DFT results

| Formula | System | Functional | Remark | (+2/+1) charge transition level above the VBM of amorphous In2O3 [eV] |
|---|---|---|---|---|
| O vacancy in the vicinity of the a-In2O3/a-HfO2 interface | 0.6 Å from interface 1 on the amorphous In2O3 side | HISS | one site in one model; one charge is only metastable; the glass itself may hold the carrier; a lower structure may be missing; the same calculation in HSE06 missed its lab check | 3.47 |